Simulation summary

r²SCAN on HSE06 geometries gives the O-vacancy pair (ON–VN) in cubic boron nitride (charge +1, spin 1/2, about Cs symmetry, nucleus: B with 3 N at 1.54 to 1.61 Å and 1 B at 1.93 Å, 1.93 Å from the atom with the most spin) (remark: this charge is never the stable one; in a test radical the isotropic part was over 25% off the all-electron value) an isotropic ¹¹B hyperfine coupling a of 103 MHz and an axial ¹¹B hyperfine coupling b (A∥ = a + 2b) of 15.5 MHz.